Calculated properties

Ga3Al3P4As2 (Cm) | vdW-DF3-opt2 | calculated largest gap near E_F 1.268 eV | calculated electronic gap between occupied and empty levels 1.268 eV
MoSi2O6 (C2/c), neutral Si_Mo defect, supercell size: 36 atoms, reference: pure elements | DFT-LDA (remark: doubtful: it includes the strain energy of another functional's geometry) | formation energy E_f -1.65 eV
filled beta-Mn-type Pt2Mo3N | r2SCAN meta-GGA | unit-cell parameter a 6.853 Å | density ρ 14.28 g cm⁻³ | nearest-neighbor distance averaged over all atoms 2.303 Å | shortest interatomic distance 2.155 Å
aluminum tin oxide (AlSnO3) (P-31m), Cd_Al defect, site fraction 1/6 | DFT (PBEsol) | energy of substitution 7.73 eV